Simulation summary

Compound & Method & Remark & Activation enthalpy at 298 K relative to the separated reactants on the singlet surface [kJ mol⁻¹] \\
\hline
SiHCl$_{2}$I + HI → SiHClI$_{2}$ + HCl (gas-phase protonolysis) & r²SCAN-D4//ωB97X-D3(BJ) & the same calculation in ωB97M-V missed its lab check on activation energies & 146.1 \\
Ta(OH)Br$_{4}$ + H$_{2}$O → Ta(OH)$_{2}$Br$_{3}$ + HBr (gas-phase protonolysis) & PW6B95-D3(BJ)//ωB97X-D3(BJ) & the same calculation in ωB97M-V missed its lab check on activation energies & 4.2 \\